First-principles data

[HSE06 with independent particles] MnAl2Sb2Te in P3m1, wavelength: 248: HSE06 absorption coefficient at 248 nm = 135.14 per μm, independent-particle optical dielectric constant from the HSE06 band structure = 8.26
[HSE06 with independent particles] BeZn3Al4Sb4Te4 in Pm, wavelength: 248: HSE06 absorption coefficient at 248 nm = 153.65 per μm, independent-particle optical dielectric constant from the HSE06 band structure = 8.15